First-principles data

- Al2BiLaO6 (I-42m, #121), under uniaxial strain of -0.5% in the [001] direction: LAK conduction-band effective mass 0.32 mₑ
- BaO6SnSrTi (F-43m, #216): r2SCAN meta-GGA (remark: doubtful) conduction-band effective mass 3.21 mₑ
- AlBiO6Sr2 (Fm-3m, #225): r2SCAN meta-GGA conduction-band effective mass 0.21 mₑ
- lanthanum orthotantalate (P2/c, #13): DFT (PBE) (remark: doubtful: the k-points may have missed a band edge, or a crossing of bands) conduction-band effective mass 1.83 mₑ
- zinc-blende BP (F-43m): TASK conduction-band effective mass 0.29 mₑ; vs experiment: electron mass = 0.67 m_e (zincblende, 300 K)
- S8Sn3Zr (R-3m, #166), under uniaxial strain of +1.6% in the [0001] direction: AM05 conduction-band effective mass 0.48 mₑ
- hafnium(IV) silicate (Imm2, #44), at the lattice parameters of GeSiO4: TPSS conduction-band effective mass 0.66 mₑ
- AuSi2N3 (Cmc21): DFT (PBEsol) conduction-band effective mass 1.27 mₑ
- BiGaO3 (R-3, #148): revPBE (remark: doubtful: it relaxed to a cell whose proportions differ from the given one's by over 8%) conduction-band effective mass 0.75 mₑ
- ScCu2InO4 (P-3m1): DFT (PBEsol) conduction-band effective mass 0.49 mₑ
- Na3S3SbSe (R3m, #160), (0001) in-plane biaxial strain of -1.5%: PBE+D3 (remark: doubtful) conduction-band effective mass 0.81 mₑ
- GeSi2 (Cm, #8), under uniaxial strain of +0.8% in the [010] direction: DFT (PBEsol) (remark: doubtful: the gap is so narrow that the bands may be inverted) conduction-band effective mass 0.24 mₑ
- GaInO3 II: DFT (PBE) conduction-band effective mass 0.19 mₑ
- Li2CuW2O8 (P-1): r2SCAN meta-GGA conduction-band effective mass 1.22 mₑ
- Y2WO6 (Cmce), on the lattice of Bi2WO6: rSCAN (remark: doubtful) conduction-band effective mass 0.45 mₑ
- ordered Sc0.875In0.125N (P2/m, #10), uniaxially strained by -3.6% along [001], zero transverse strain: DFT (PBE) (remark: doubtful: the gap is so narrow that the bands may be inverted) conduction-band effective mass 0.24 mₑ
- Al4CaPbS8 (P422, #89): DFT (PBE) (remark: doubtful) conduction-band effective mass 2.60 mₑ
- AlGaIn2O6 (R3, #146), under uniaxial strain of -1% in the [0001] direction: mBJ (remark: doubtful: the differences between the cells may be largely numerical noise or rounding) conduction-band effective mass 0.33 mₑ
- ordered SnSe0.5Te0.5, sheet: r2SCAN meta-GGA (remark: doubtful: the k-points may have missed a band edge, or a crossing of bands) conduction-band effective mass 0.11 mₑ
- BrCl2Cs3IK (P4/mmm, #123): DFT (PBEsol) conduction-band effective mass 0.40 mₑ
- zircon-type ZrSiO4, (001) in-plane biaxial strain of -0.75%: DFT (PBEsol) (remark: doubtful) conduction-band effective mass 2.75 mₑ
- GeMg2O6Si (Cc, #9), +4.5% shear, axes [100] and [010]: r2SCAN meta-GGA conduction-band effective mass 0.46 mₑ
- Na3CaYSe4 (P-43m): DFT (PBE) conduction-band effective mass 0.42 mₑ
- InGaS2 (R3m): DFT-LDA conduction-band effective mass 0.14 mₑ
- MgPbSeTe (R3m, #160): revPBE conduction-band effective mass 0.23 mₑ
- ordered W0.75Mo0.25Se2 (Imm2, #44), (010) in-plane biaxial strain of -0.75%: PBE+D3(BJ) (remark: doubtful) conduction-band effective mass 0.46 mₑ
- ordered GaSe0.25S0.75, sheet, -1.6% in-plane uniaxial strain perpendicular to the shortest lattice vector: DFT (PBEsol) conduction-band effective mass 0.28 mₑ
- AlCu2GaO4 (P-3m1, #164): DFT (PBEsol) conduction-band effective mass 0.54 mₑ
- ordered Sn0.75Ge0.25O2 (Cmmm, #65), under uniaxial strain of +2% in the [010] direction: r2SCAN+rVV10 conduction-band effective mass 0.21 mₑ
- GaInO5Sn (P2/m, #10): DFT (PBEsol) conduction-band effective mass 0.19 mₑ
- CdO8W2Zn (P2, #3), under uniaxial strain of -1.2% in the [100] direction: DFT (PBEsol) (remark: doubtful) conduction-band effective mass 1.92 mₑ
- ordered Al0.75In0.25N (Pm-3m, #221): r2SCAN meta-GGA conduction-band effective mass 0.36 mₑ